At the rev-vdW-DF2//r²SCAN+rVV10 level, the removal of one surface atom as Ga(g) on GaAs(110) + 4.4 O/nm² (adsorbed on the bare surface) (1.35 nm² cell) (remark: not checked against measurements; a rebuilt layer, which a real surface needn't reach; an upper bound) shows an E_removal (easiest site found, any ligands from the surface) of 4.84 eV.